DFT results

| Formula | Space group | Case | Method | Remark | Surface energy [J/m²] |
|---|---|---|---|---|---|
| Y4Si3 | I-43d | (332) surface | r2SCAN meta-GGA | - | 1.41 |
| bismuth indium oxide (BiInO4) | Cmmm, no. 65 | (010) surface | r²SCAN+rVV10 | - | 0.82 |
| (22-1)-oriented VCaSi2O6 surface | C2/c, no. 15 | - | r²SCAN+U | - | 1.19 |
| Fe-Co compound Fe5Co4 | I4/mmm, no. 139 | (310) surface | r2SCAN meta-GGA | - | 2.89 |
| Hg3BeTe4 | I-42m | (101) surface | r²SCAN+rVV10 | - | 0.38 |
| manganese oxide (Mn5O8) | C2/m, no. 12 | (31-1) surface | r2SCAN meta-GGA | - | 0.96 |
| manganese cobalt silicide (Mn3CoSi4) | R3, no. 146 | (2-1-13) surface | r2SCAN meta-GGA | - | 1.94 |
| (100)-oriented BeCsAsO4 surface | Pna21, no. 33 | - | r2SCAN meta-GGA | - | 0.44 |
| (110)-oriented Ca3SbP surface | Pm-3m, no. 221 | - | r²SCAN+rVV10 | - | 0.45 |
| (110)-oriented L12 Ni3Fe surface | Pm-3m, no. 221 | - | r2SCAN meta-GGA | - | 2.64 |
| (210)-oriented Heusler Ni2LiGe surface | - | non-spin-polarized | r2SCAN meta-GGA | - | 1.50 |
| (111)-oriented RuMgLaSrO6 surface | Pc, no. 7 | - | r2SCAN meta-GGA | - | 1.41 |
| Fe-Pt compound Fe2Pt | Fd-3m, no. 227 | (110) surface | r2SCAN meta-GGA | - | 2.09 |
| (011)-oriented orthorhombic Pt3Si surface | - | - | r2SCAN meta-GGA | - | 1.51 |
| (01-11)-oriented BeCaPH surface | P3m1, no. 156 | - | r2SCAN meta-GGA | may be polar | 1.04 |
| thallium sulfide (Tl2S3) | Cmc21, no. 36 | (130) surface | r²SCAN+rVV10 | - | 0.33 |